{"compound": "an extra O atom in amorphous Cu50Ta50", "system": "in one cell, at the highest saddle of the easiest endless path, with nearby atoms Cu 1.93, Ta 2.01, Ta 2.06, Ta 2.36 Å away", "method": "r²SCAN", "remark": "a learned potential made the glass", "imaginary vibrational frequency of O in the fixed host (lowest of three modes) [cm⁻¹]": 202, "vibrational frequency of O in the fixed host (middle of three modes) [cm⁻¹]": 426, "vibrational frequency of O in the fixed host (highest of three modes) [cm⁻¹]": 548}